DFT results

PBE0 gives PbZnSSe (P-6m2) a calculated lowest direct bandgap of 2.025 eV. WC predicts that cubic BaSnO3 (Pm-3m) has a ΔE_f of -2.3 eV atom⁻¹.